Calculations on Sn2GeSSe5 (space group P3m1) (+3.6% [11-20]/[1-100] shear strain) with rVV10 yield an E_strained − E_unstrained of 2.734 meV/atom and a shear stress of 0.911 GPa.
Calculations on PdRh2 (space group I4/mmm) with PET-OMat-S (machine-learned potential) yield a lowest zone-center optical phonon frequency (negative if imaginary) of 129.0 cm⁻¹.
With r2SCAN+rVV10, we obtain for BaPdBiO6 (space group P312) a density of states within about 0.2 eV of the Fermi energy of 0.959 states/eV per atom.
Calculations on LuScB4 (space group Pmmm) with DFT (LDA) yield an average volume per atom of 10.2 Å³ per atom.
Calculations on GaN4 (space group P-1) with DFT-PBEsol yield a density of states within about 0.4 eV of the Fermi energy of 0.223 states/eV per atom.
Calculations on Sc4Zr2Bi2ON (space group I4/mmm) with optB86b-vdW yield an enthalpy of formation of -1.19 eV atom⁻¹.
With HISS, we obtain for RbK2ReO4 (space group I-4) (15 GPa) a calculated Eg^dir of 4.496 eV.
Calculations on CuYS2 (space group Pnma) with DFT-r2SCAN (remark: without LO-TO splitting) yield a top zone-centre optical mode of 372 cm⁻¹.